Computed values

When the reaction AlH3(N(CH3)3)* → AlH2(N(CH3)3)* + H* on Al-terminated θ-CuAl2(001) precovered with 6.2 I per nm² (in-plane cell area 1.46 nm²) is calculated with rev-vdW-DF2 (remark: this method missed its lab check on clean surfaces' barriers; the layer rearranges into a higher form than its reference, and a lower one may exist), the reaction barrier measured from the adsorbed reactant is 0.54 eV.